{"formula": "NiAl", "sg": "Pm-3m", "case": "scandium diffusion by exchange with a vacancy, substitutional on the Al site, paired with V_Al", "xc": "r²SCAN", "Bader atomic charge of scandium in the transition-state configuration [e]": 1.50, "magnetic moment of Sc at the transition state [Bohr magnetons]": 0, "relaxation volume at the saddle point [Å³]": 7.3, "shortest Sc-Ni interatomic distance at the saddle point [Å]": 2.51, "shortest Sc-Al interatomic distance at the saddle point [Å]": 2.86}
{"formula": "cubic Sc2O3", "sg": "Ia-3", "case": "oxygen-site fluorine neighboring oxygen-site fluorine, charge 0, atom: Sc with 4 O at 2.06 to 2.19 Å and 2 F at 2.06 to 2.66 Å, 2.0 Å from the defect", "xc": "r²SCAN", "ground-state q_Bader(Sc) [e]": 1.83, "shift in the QTAIM atomic charge of Sc from its value in the defect-free crystal [e]": -0.24}
{"formula": "one Sc atom on free-standing monolayer 1T-ZrS2 with two S vacancies, one in each face and as close as they can be", "case": "where it lands", "xc": "r²SCAN+rVV10", "q_Bader(Sc) [e]": 1.41, "Hirshfeld moment on Sc [Bohr magnetons]": 0.01, "N↑ − N↓ [Bohr magnetons]": 1, "shortest Sc-S distance [Å]": 2.39, "shortest Sc-Zr distance [Å]": 3.00}
{"formula": "ZrC", "sg": "Fm-3m", "case": "scandium diffusion by exchange with a vacancy, substitutional on the Zr site, paired with V_Zr", "xc": "r²SCAN", "Bader atomic charge of scandium in the transition-state configuration [e]": 1.74, "magnetic moment of Sc at the transition state [Bohr magnetons]": 0, "relaxation volume at the saddle point [Å³]": 6.5, "shortest Sc-C interatomic distance at the saddle point [Å]": 2.34}
{"formula": "single Sc atom on free-standing monolayer 1H-WSe2 with a V_WSe3 vacancy complex (one W and three neighbouring Se, cut from the upper face)", "case": "where the adatom comes to rest after approaching the upper face", "xc": "r²SCAN+rVV10", "q_Bader(Sc) [e]": 1.54, "Hirshfeld moment on Sc [Bohr magnetons]": 0.10, "N↑ − N↓ [Bohr magnetons]": 1, "shortest Sc-Se distance [Å]": 2.58, "shortest Sc-W distance [Å]": 2.86}